First-principles data

When MnNb2O6 [Pbcn] is calculated with PBEsol+U, the optical permittivity ε_opt is 5.62, the lowest optical phonon frequency at Γ is 66 1/cm, the highest zone-centre vibrational frequency including the LO shift is 857 1/cm, the static birefringence is 1.35 and the lowest polar phonon frequency is 125 1/cm.
We ran r2SCANh on Zn3HfTi2N6 [P31m] and found that its optical permittivity ε_opt is 8.53, its lowest optical phonon frequency at Γ is 79 1/cm and its highest zone-centre vibrational frequency including the LO shift is 755 1/cm.
When LiLuO2 [R-3m] is calculated with HSE06, the optical permittivity ε_opt is 3.50, the lowest optical phonon frequency at Γ is 43 1/cm and the highest zone-centre vibrational frequency including the LO shift is 597 1/cm.
We ran r2SCAN+U on V2Mo3O14 [Pc] and found that its optical permittivity ε_opt is 5.41, its frequency of the lowest-lying optical mode is -62 1/cm, its highest zone-centre vibrational frequency including the LO shift is 1066 1/cm, its maximum principal-axis Born charge Z* for Mo is 10.41 e and its highest principal index of refraction is 2.56.
We ran HSE06, on the structure from r2SCAN+U on YFeO3 [R3c] and found that its optical permittivity ε_opt is 4.86.
We ran HSE06, on the structure from r2SCAN+U on TiTa2O6 [P42/mnm] and found that its optical permittivity ε_opt is 8.27.
When Pb2TiPoO6 [R3m] is calculated with HSE06, the optical permittivity ε_opt is 5.63, the lowest optical phonon frequency at Γ is 25 1/cm and the highest zone-centre vibrational frequency including the LO shift is 772 1/cm.
We ran HSEsol on CdZnP4 [Pc] and found that its optical permittivity ε_opt is 8.37, its lowest optical phonon frequency at Γ is 70 1/cm and its highest zone-centre vibrational frequency including the LO shift is 490 1/cm.
When SiC2 [P43212] is calculated with r2SCANh, the optical permittivity ε_opt is 10.41, the lowest optical phonon frequency at Γ is 234 1/cm and the highest zone-centre vibrational frequency including the LO shift is 970 1/cm.
We ran r2SCAN on CuBe3GaO5 [R3m] and found that its optical permittivity ε_opt is 4.32, its lowest optical phonon frequency at Γ is 103 1/cm, its highest zone-centre vibrational frequency including the LO shift is 1043 1/cm and its average frequency of the IR-active modes is 478 1/cm.
We ran r2SCAN on NaBiS2 [C2/c] and found that its optical permittivity ε_opt is 9.44, its lowest optical phonon frequency at Γ is 52 1/cm, its highest zone-centre vibrational frequency including the LO shift is 288 1/cm and its average frequency of the IR-active modes is 107 1/cm.
When Ba2AlSbTe5 [Pnma] is calculated with r2SCAN, the optical permittivity ε_opt is 8.16.
We ran HSE06, on the structure from r2SCAN+U on Na5Mn2GaF12 [P-1] and found that its optical permittivity ε_opt is 2.00.
We ran HSE06 on CaYTa2O3N3 [R3] and found that its optical permittivity ε_opt is 6.35, its lowest optical phonon frequency at Γ is 100 1/cm and its highest zone-centre vibrational frequency including the LO shift is 1013 1/cm.
We ran r2SCAN on Se2O5 [P21/c] and found that its optical permittivity ε_opt is 3.35.
When HfSi [F-43m] is calculated with HSE06+D3, the optical permittivity ε_opt is 17.58, the lowest optical phonon frequency at Γ is 318 1/cm and the highest zone-centre vibrational frequency including the LO shift is 370 1/cm.